At the PET-MAD-S 1.6 (machine-learned potential) level, a (010)-oriented Ba2In4IrPd surface (#38) (9.0 Å film) shows a surface energy of 0.88 J/m2.
According to r²SCAN+D4+SOC, a (100)-oriented As2InRbZn surface (#12) (13.5 Å film) (remark: doubtful: it includes the strain energy of another functional's geometry) has a surface energy of 0.47 J/m2.